Calculated properties

| formula | space group | case | functional | remark | result |
|---|---|---|---|---|---|
| (110) Li$_2$PtSb surface | F$\bar{4}$3m, no. 216 | 18.0 Å thin film | PBE | - | mean distance to the nearest neighbour 2.669 Å; distance between the film's outermost nuclei 16.32 Å; shortest distance between two atoms 2.554 Å |
| platinum ditelluride | - | (10$\bar{1}$0)-oriented film, ~14 Å thick, outermost Te replaced by Se | PBE | - | mean distance to the nearest neighbour 2.644 Å; height between the outermost atoms 12.26 Å; distance from a replaced site to the nearest atom of the rest of the film 2.555 Å |
| NiSnSb2 | R3m | (11-20) surface, 6.3 Å film | PBEsol | - | mean distance to the nearest neighbour 2.586 Å; distance between the film's outermost nuclei 4.818 Å; shortest distance between two atoms 2.440 Å |
| (11$\bar{2}$0) anti-CdCl2-type cesium oxide surface | - | 10.3 Å thin film | r2SCAN | - | mean distance to the nearest neighbour 2.710 Å; distance between the film's outermost nuclei 8.696 Å; shortest distance between two atoms 2.602 Å |
| α-GeSe | Pnma | sheet, 3 layers | rev-vdW-DF2 | - | mean distance to the nearest neighbour 2.568 Å; height between the outermost atoms 13.67 Å; mean spacing of the layers 5.525 Å |
| (010) C54 titanium disilicide surface | - | 6.1 Å thin film | PBEsol | - | mean distance to the nearest neighbour 2.506 Å; distance between the film's outermost nuclei 5.160 Å; shortest distance between two atoms 2.476 Å |
| (11$\bar{2}$0) delafossite silver indium oxide surface | R$\bar{3}$m, no. 166 | 4.9 Å thin film | PBEsol | - | mean distance to the nearest neighbour 2.040 Å; distance between the film's outermost nuclei 3.270 Å; shortest distance between two atoms 2.013 Å |
| (110) MnFePdNi surface | Pmm2, no. 25 | 8.5 Å thin film | PBEsol | - | mean distance to the nearest neighbour 2.446 Å; distance between the film's outermost nuclei 6.773 Å; shortest distance between two atoms 2.387 Å |
| Sn2SSe | Pmn21 | (100) surface, 6.2 Å film | PBE | - | mean distance to the nearest neighbour 2.570 Å; distance between the film's outermost nuclei 3.970 Å; shortest distance between two atoms 2.418 Å |
| (11$\bar{2}$0) ZrSiC$_2$ surface | R3m, no. 160 | 8.3 Å thin film | PBE | - | mean distance to the nearest neighbour 1.946 Å; distance between the film's outermost nuclei 7.017 Å; shortest distance between two atoms 1.823 Å |
| (10$\bar{1}$0) Zr$_2$AlN surface | P6$_3$/mmc, no. 194 | 14.0 Å thin film | PBEsol | - | mean distance to the nearest neighbour 2.388 Å; distance between the film's outermost nuclei 12.52 Å; shortest distance between two atoms 2.180 Å |
| (100) Hf$_5$TiC$_6$ surface | C2/m, no. 12 | 9.7 Å thin film | PBEsol | - | mean distance to the nearest neighbour 2.190 Å; distance between the film's outermost nuclei 7.997 Å; shortest distance between two atoms 2.127 Å |
| (10$\bar{1}$0) α-hafnium surface | - | 11.0 Å thin film | PBEsol | - | mean distance to the nearest neighbour 3.052 Å; distance between the film's outermost nuclei 8.906 Å; shortest distance between two atoms 3.045 Å |
| CdMn3Te4 | P-3m1 | (10-10) surface, 7.3 Å film | PBE | not the ground state | mean distance to the nearest neighbour 2.790 Å; distance between the film's outermost nuclei 6.344 Å; shortest distance between two atoms 2.703 Å |
| GaAlBi2 | P3m1 | (11-20) surface, 8.9 Å film | PBEsol | - | mean distance to the nearest neighbour 2.721 Å; distance between the film's outermost nuclei 7.312 Å; shortest distance between two atoms 2.700 Å |
| hafnium oxide | - | (001)-oriented film, ~8 Å thick, outermost Hf replaced by V | PBEsol | - | mean distance to the nearest neighbour 1.900 Å; height between the outermost atoms 6.138 Å; distance from a replaced site to the nearest atom of the rest of the film 1.788 Å |
| ScIn2AlN4 | Cm | (010) surface, 5.1 Å film | r2SCAN | - | mean distance to the nearest neighbour 1.955 Å; distance between the film's outermost nuclei 3.611 Å; shortest distance between two atoms 1.800 Å |
| (110) chalcopyrite zinc silicon phosphide surface | I$\bar{4}$2d, no. 122 | 3.8 Å thin film | r2SCAN | - | mean distance to the nearest neighbour 2.190 Å; distance between the film's outermost nuclei 2.734 Å; shortest distance between two atoms 2.147 Å |
| MoGeSi | I4mm | (110) surface, 9.2 Å film | PBEsol | - | mean distance to the nearest neighbour 2.553 Å; distance between the film's outermost nuclei 7.092 Å; shortest distance between two atoms 2.502 Å |
| (010) Sr$_2$PdO$_3$ surface | Immm, no. 71 | 4.0 Å thin film | r2SCAN | - | mean distance to the nearest neighbour 2.140 Å; distance between the film's outermost nuclei 2.526 Å; shortest distance between two atoms 1.986 Å |
| alpha-quartz SiO2 | P3121 | (10-10) surface, 10.0 Å film | PBEsol | - | mean distance to the nearest neighbour 1.598 Å; distance between the film's outermost nuclei 9.145 Å; shortest distance between two atoms 1.519 Å |
| Zn2PBr | R3m | sheet, 4 layers | PBE+D3(BJ) | - | mean distance to the nearest neighbour 2.363 Å; height between the outermost atoms 24.05 Å; mean spacing of the layers 6.804 Å |
| (10$\bar{1}$1) Cu$_2$Al$_3$ surface | P$\bar{3}$m1, no. 164 | 8.8 Å thin film | PBE | - | mean distance to the nearest neighbour 2.484 Å; distance between the film's outermost nuclei 7.244 Å; shortest distance between two atoms 2.472 Å |
| (100) costibite cobalt antimony sulfide surface | Pmn2$_1$, no. 31 | 9.0 Å thin film | PBEsol | - | mean distance to the nearest neighbour 2.236 Å; distance between the film's outermost nuclei 7.226 Å; shortest distance between two atoms 2.083 Å |
| 2H-WSSe | P6$_3$mc, no. 186 | 2D form, 3L | r2SCAN+D3(BJ) | - | mean distance to the nearest neighbour 2.450 Å; height between the outermost atoms 16.01 Å; mean spacing of the layers 6.391 Å |
| (11$\bar{2}$0) In$_4$AlP$_4$As surface | R3m, no. 160 | 8.3 Å thin film | PBEsol | - | mean distance to the nearest neighbour 2.481 Å; distance between the film's outermost nuclei 7.140 Å; shortest distance between two atoms 2.326 Å |
| Cu | Fm-3m | (110) surface, 6.3 Å film | PBEsol | - | mean distance to the nearest neighbour 2.456 Å; distance between the film's outermost nuclei 4.887 Å; shortest distance between two atoms 2.444 Å |
| Bi$_2$Te$_2$S | R3m, no. 160 | 2D form, 2L | PBE+D3(BJ) | - | mean distance to the nearest neighbour 2.972 Å; height between the outermost atoms 17.08 Å; mean spacing of the layers 9.791 Å |
| (001) beta-cobalt surface | - | 8.8 Å thin film | PBEsol | - | mean distance to the nearest neighbour 2.415 Å; distance between the film's outermost nuclei 6.831 Å; shortest distance between two atoms 2.406 Å |
| (010) monoclinic zirconia surface | - | 5.2 Å thin film | PBE | - | mean distance to the nearest neighbour 1.981 Å; distance between the film's outermost nuclei 4.150 Å; shortest distance between two atoms 1.936 Å |
| MgCd3HgTe5 | Imm2 | (100) surface, 9.4 Å film | PBE | - | mean distance to the nearest neighbour 2.803 Å; distance between the film's outermost nuclei 7.549 Å; shortest distance between two atoms 2.766 Å |
| CuSnO$_2$ | P4mm, no. 99 | 2D form, 1-layer slab | r2SCAN+D3(BJ) | - | mean distance to the nearest neighbour 2.000 Å; height between the outermost atoms 1.521 Å; lattice constant a 3.786 Å |